DFT results

diamond(111), with one H on each top C atom, band of the antisymmetric C-H stretch of CH3 bonded to N (the lower in wavenumber of 2 such; 6 modes per cell) at the reacting site after the step C-H* + Hf(NMe2)4 → C-Hf(NMe2)3* + HNMe2, 0.9 nm² cell | PBEsol (remark: not checked against measurements; the product may have lower forms; rough, from few k-points) | per-cell infrared absorption intensity summed over x and y in the surface plane 85 km/mol
amorphous SiO2 with 4.1 OH per nm², band of the symmetric Si-Cl stretch of Cl bonded to Si (one mode per cell) at the reacting site after the step O-H* + SiCl4 → O-SiCl3* + HCl, 1.5 nm² cell | PBEsol (remark: not checked against measurements; one small patch, and a learned potential made the glass; another conformer than in r2SCAN+rVV10; the product may have lower forms; less sure, as it couples to atoms that were held) | out-of-plane IR intensity per cell 32 km/mol
(-111) facet of monoclinic HfO2 hydroxylated to 2.3 terminal and 2.3 bridging OH sites per nm², band of the antisymmetric deformation of CH3 bonded to Al and Hf (the higher in wavenumber of 2 such; one mode per cell) at the reacting site after the step O-H* + AlMe3 → O-AlMe2* + CH4, cell area 1.3 nm² | r2SCAN+rVV10 (remark: not checked against measurements; the product may have lower forms) | out-of-plane IR intensity per cell 0.0 km/mol
bare Mo(110), band of the rock of CH3 bonded to Si (mixed with the rock of CH3 bonded to Mo and Si; the higher in wavenumber of 2 such; one mode per cell) at the reacting site after the step SiMe3(NMe2) → SiMe3* + NMe2*, 1.1 nm² cell | rev-vdW-DF2 (remark: not checked against measurements; the product may have lower forms) | out-of-plane IR intensity per cell 0.1 km/mol
bare Ru(0001), band of the symmetric Ru-O stretch of O bonded to three Ru (one mode per cell) at the reacting site after the step OMe* → O* + CH3* (earlier: OMe is adsorbed alone), 1.0 nm² cell | PBEsol (remark: not checked against measurements; the product may have lower forms) | out-of-plane IR intensity per cell 2.9 km/mol
Ge(100)-(2×1):H,SH (one of each per dimer, SH at the same end of every dimer in a row), band of the antisymmetric Hf-Cl stretch of Cl bonded to Hf (one mode per cell) at the reacting site after the step S-H* + HfCl4 → S-HfCl3* + HCl, cell area 1.3 nm² | PBEsol (remark: not checked against measurements; the product may have lower forms) | out-of-plane IR intensity per cell 1.9 km/mol
otherwise H-covered Si(110), band of the antisymmetric deformation of CH3 bonded to Ge (2 modes per cell) at the reacting site before the step CH3* + H* → CH4(g) (at two bonded surface atoms (Ge-CH3 and Ge-H)), 1.3 nm² cell | rev-vdW-DF2 (remark: not checked against measurements) | out-of-plane IR intensity per cell 3.1 km/mol
amorphous InGaZnO4 slab bearing 6.9 OH per square nanometer of surface, band of the Si-O stretch of O bonded to Ga and Si (mixed with the Si-O stretch of OH bonded to Si; one mode per cell) at the reacting site after the step O-Si(SiCl3)Cl2* + H2O → O-Si(SiCl3)Cl(OH)* + HCl (earlier: Si2Cl6 binds at O-H and loses Cl as HCl; SiCl3 = trichlorosilyl), cell area 1.2 nm² | r2SCAN+rVV10 (remark: not checked against measurements; one small patch, and a learned potential made the glass; the product may have lower forms) | out-of-plane IR intensity per cell 48 km/mol